DFT results

Task: estimate the PBE result for a two-dimensional (2D) nanosheet of zirconium diselenide (ZrSe₂) (+6% uniaxial strain in its plane, at right angles to a shortest lattice vector).
Answer: VBM depth below vacuum 5.53 eV

Q: What does PBE0@PBE give for ordered AlP₀.₅As₀.₅ (P3m1, trigonal)?
A: The calculated smallest direct gap is 3.361 eV.